First-principles data

zinc-blende InP [F-43m], Mg replacing In neighboring a P monovacancy, charge +1, spin 1/2, about C3v symmetry, nucleus: In with 4 P at 2.55 to 2.59 Å, 4.03 Å from the atom with the most spin, mean of 3 alike
functional: HSE06
remark: this charge is never the stable one
net spin on the atom (in its Voronoi cell): 0.006 electrons
net s spin on the atom (in its PAW sphere): 0.001 electrons
net p spin on the atom (in its PAW sphere): 0.004 electrons
net d spin on the atom (in its PAW sphere): 0.002 electrons

alpha-GaN, Pt at an interstitial site, charge +1, spin 1/2, about C1 symmetry, nucleus: Ga with 4 N at 1.92 to 1.98 Å and 1 Pt at 2.65 Å, 2.65 Å from the atom with the most spin
functional: DD-PBE0 on HSE06 geometries
net spin on the atom (in its Voronoi cell): -0.001 electrons

diamond cubic Si [Fd-3m], In on Si's site next to interstitial Cr, charge 0, spin 5/2, about C3v symmetry, nucleus: Si with 4 Si at 2.32 to 2.42 Å and 1 Cr at 2.50 Å, 2.5 Å from the atom with the most spin, mean of 3 alike
functional: r²SCAN on HSE06 geometries
net spin on the atom (in its Voronoi cell): 0.102 electrons

diamond (C), substitutional Mg impurity neighboring a substitutional S impurity, charge -1, spin 1/2, about Cs symmetry, nucleus: C with 3 C at 1.50 to 1.52 Å and 1 S at 1.84 Å, 1.84 Å from the atom with the most spin
functional: r²SCAN on HSE06 geometries
remark: this charge is never the stable one; probably depends on the cell's size
net spin on the atom (in its Voronoi cell): 0.142 electrons

α-Al2O3 [R-3c], Hf replacing Al neighboring an Al monovacancy, charge -3, spin 1/2, about C1 symmetry, nucleus: Hf with 6 O at 1.91 to 2.26 Å, part of the defect and with the most spin
functional: r²SCAN on HSE06 geometries
net spin on the atom (in its Voronoi cell): 0.666 electrons

monoclinic HfO2 [P21/c], Ca on Hf's site next to F on O's site, charge 0, spin 1/2, on the O site with 3 Hf at a mean 2.08 Å, about C1 symmetry, nucleus: Ca with 1 F at 2.23 Å and 6 O at 2.25 to 2.38 Å, part of the defect, 2.35 Å from the atom with the most spin
functional: DD-PBE0 on HSE06 geometries
remark: this charge is never the stable one
net spin on the atom (in its Voronoi cell): 0.015 electrons

rutile TiO2, Ru replacing Ti, charge -1, spin 1/2, about D2h symmetry, nucleus: Ti with 6 O at 1.94 to 2.01 Å, 3.57 Å from the atom with the most spin, mean of 4 alike
functional: PBEsol on HSE06 geometries
net spin on the atom (in its Voronoi cell): 0.014 electrons

zinc-blende GaAs [F-43m], Ga on As's site next to Ga on As's site, charge +1, spin 1/2, about Cs symmetry, nucleus: Ga with 4 As at 2.44 to 2.45 Å, 5.72 Å from the atom with the most spin, mean of 2 alike
functional: HSE06
remark: the ground state is unsure
net spin on the atom (in its Voronoi cell): 0.021 electrons
net s spin on the atom (in its PAW sphere): 0.002 electrons
net p spin on the atom (in its PAW sphere): 0.016 electrons
net d spin on the atom (in its PAW sphere): 0.003 electrons